When Be₄Se₃O (space group P4̄3m) is calculated with DFT (PBEsol), the volume is 13.9 Å³ per atom.